DFT results

[DFT-PBE] HfWTi2O8 (Cmm2), Mo substituting for Ti (site 2 of 2), 1 in 4 (remark: doubtful): net spin moment of the cell = 2.245 μB, largest spin moment on one atom = 0.604 μB
[DFT-PBEsol] InVC2 (R3m), neutral In vacancy, 28-atom cell: mean outward shift of the defect site's first shell of neighbours = 0.016 Å, largest shift of a host atom = 0.257 Å